DFT results

Boltzmann equation in the hybrid HSE06 run on SnAl4Ga2LiAs7 (R3m) finished: share of the lattice thermal conductivity that is tunnelling between modes at 300 K by the Boltzmann equation in HSE06 = 0.71 %, ratio of the lattice thermal conductivity in HSE06 at 300 K in the best direction to that in the worst = 8.2, lattice thermal conductivity in HSE06 at 300 K in the worst direction = 2.77 W/(m K), mean width of the phonons, as a share of their frequency, in HSE06 at 300 K = 0.7 %, mean lattice thermal conductivity at 300 K by the Boltzmann equation in HSE06 = 16.07 W/(m K)
an optimally tuned hybrid (PBE-based, with a spin-orbit correction) run on zinc-blende magnesium telluride finished: theoretical excess of the least direct gap over the band gap, by the optimally tuned hybrid = 0.00 eV
r²SCAN run on V4BP3 (P6_3/mmc) finished: shear modulus = 123 GPa, Young's modulus = 304 GPa
r²SCAN run on CrSiP2ON5 (Cm) finished: largest atomic moment = 2.35 μB, magnetisation = 0.00 T, lead of parallel spins over the best other order = -125 meV per magnetic atom